Simulation summary

Q: What does DFT-r2SCAN give for TaCaNO₂ (I4/mcm, no. 140)?
A: The average volume per atom is 12.2 Å3/atom.

Q: What does r2SCAN+D3(BJ)-ATM give for the (010) facet of Cd₅S₃SeTe (Imm2, no. 44) (t_film = 4.3 Å)?
A: The computed direct band gap is 1.882 eV.

Task: estimate the rVV10 result for HfSn2S3Se3 (R3).
Answer: Hill-averaged shear modulus GH 15.75 GPa, isotropic Young's modulus in the Voigt–Reuss–Hill (VRH) scheme 40.89 GPa, elastic stiffness c11 94.23 GPa, elastic stiffness c12 35.30 GPa and elastic stiffness c13 15.94 GPa

Task: estimate the HISS result for a nanosheet of Pt₂TiHfSe₈ (C2, no. 5) (1-layer slab) (remark: doubtful: the result may have an error that comes from the set-up or the analysis).
Answer: electron affinity (EA) 4.52 eV